Computed values

1. CoCa8 [Fm-3m], uniaxial ε_[110] = +1.5%, ε_⊥ = 0: vdW-DF-C09 (remark: doubtful) DOS within ~0.2 eV of E_F 0.687 states/eV per atom
2. TaRhCoPt [Pmmm], -1% uniaxial strain along [001]: r²SCAN-L DOS within ~0.2 eV of E_F 0.332 states/eV per atom, ⟨v_F⟩ 3.983 10⁵ m/s, spin polarisation near the Fermi level -63.41 %, largest on-site spin moment 0.894 Bohr magnetons
3. PdAgAu4 [C2/m]: r2SCAN meta-GGA DOS within ~0.2 eV of E_F 0.301 states/eV per atom
4. Sn3MgSr2 [Cm]: DFT-LDA DOS within ~0.2 eV of E_F 0.289 states/eV per atom
5. PbCoMg [P4/nmm]: WC DOS within ~0.2 eV of E_F 0.763 states/eV per atom
6. TiS2 [R-3m], at 4 GPa: rev-vdW-DF2 DOS within ~0.2 eV of E_F 0.243 states/eV per atom, ⟨v_F⟩ 3.931 10⁵ m/s
7. GaCoF6 [R-3], +1.5% uniaxial strain along [0001]: v2-sregTM (remark: doubtful: the run may have ended in a false, metastable or unconverged electronic or spin state) DOS within ~0.2 eV of E_F 0.637 states/eV per atom
8. WVTi3N5 [R3m]: AM05 DOS within ~0.2 eV of E_F 0.496 states/eV per atom
9. Ti3Si5Ge [C2], under uniaxial strain of -0.75% in the [100] direction: HSE06 hybrid DFT DOS within ~0.2 eV of E_F 0.322 states/eV per atom, energy relative to the unstrained structure 0.823 meV/atom, longitudinal stress in uniaxial tension (+) or compression (−) -2.501 GPa
10. Sc3Pd2Ga4 [P-6]: r2SCAN meta-GGA DOS within ~0.2 eV of E_F 0.346 states/eV per atom
11. CuCoMg2O6 [R3]: r2SCAN meta-GGA DOS within ~0.2 eV of E_F 0.389 states/eV per atom, spin polarisation near the Fermi level -83.45 %, largest on-site spin moment 1.372 Bohr magnetons
12. ZnPdO2 [R-3m]: DFT (PBEsol) DOS within ~0.2 eV of E_F 0.671 states/eV per atom, ⟨v_F⟩ 3.788 10⁵ m/s
13. Fe2Sb3 [R-3c], biaxially strained by +0.75% in the (0001) plane: rVV10 DOS within ~0.2 eV of E_F 0.838 states/eV per atom, spin polarisation near the Fermi level -17.78 %, largest on-site spin moment 0.769 Bohr magnetons
14. Sn2TiZrSe2 [P4mm]: WC DOS within ~0.2 eV of E_F 0.424 states/eV per atom
15. Ag3Au2 [I4/mmm]: DFT-LDA DOS within ~0.2 eV of E_F 0.273 states/eV per atom, E − E(R-3m) -9.77 meV/atom
16. Co2ZrSb2 [P-3m1], at 1.5 gigapascals: LAK DOS within ~0.2 eV of E_F 0.653 states/eV per atom
17. NiV [I41/amd]: PBEsol+SOC DOS within ~0.2 eV of E_F 1.395 states/eV per atom, largest on-site spin moment 0.786 Bohr magnetons, magnitude of the largest atomic orbital magnetic moment 0.010 Bohr magnetons
18. TaCoNi2 [Amm2]: LDA (VWN) DOS within ~0.2 eV of E_F 0.405 states/eV per atom
19. RhZr8 [I4/mmm], constrained to the Nb8Rh lattice: rVV10 DOS within ~0.2 eV of E_F 1.248 states/eV per atom
20. PdAgPt4Ge2 [Cm]: r2SCAN meta-GGA DOS within ~0.2 eV of E_F 0.353 states/eV per atom
21. AuW3 [Pm-3n]: AM05 DOS within ~0.2 eV of E_F 0.690 states/eV per atom
22. MoSi2 [P4/mmm], constrained to the FeSi2 lattice: PBEsol+SOC DOS within ~0.2 eV of E_F 0.650 states/eV per atom
23. Al4AgMgBa2 [C2/m], under uniaxial strain of +1.6% in the [010] direction: TM DOS within ~0.2 eV of E_F 0.709 states/eV per atom
24. Pd2LaBaP2 [P-3m1], (0001)-plane biaxial strain: -3.6%, cell clamped out of plane: vdW-DF-cx DOS within ~0.2 eV of E_F 0.271 states/eV per atom